Simulation summary

## Mg2Si [Fm-3m], Cr substituting for Mg, 1 in 32
DFT-r2SCAN results
length of lattice vector a: 6.325 angstrom
average of the 4 shortest interatomic distances from the doping site: 2.690 angstrom
volume change per atom: -0.612 %

## intermetallic Ni₇Zn [Fm-3m, no. 225], neutral Zn on the Ni site (next to 10 Ni and 2 Zn), in the nickel-rich limit, using a cell of 32 atoms
DFT-PBEsol results
E_f: 0.23 eV